Calculations on Sr4MnRuO8 (P4/mmm) with r2SCAN+U yield a logarithmic derivative of the magnetic moment with respect to volume of 0.71 and a hydrostatic bulk modulus of 136 GPa.
With r2SCAN meta-GGA, we obtain for In2ZnAu8 (Immm, orthorhombic) an ε2^inter(0.5 eV) of 85, an ε2^inter(0.75 eV) of 70, an ε2^inter(1 eV) of 41, an ε2^inter(1.25 eV) of 21, an ε2^inter(1.5 eV) of 16 and an ε2^inter(2 eV) of 10.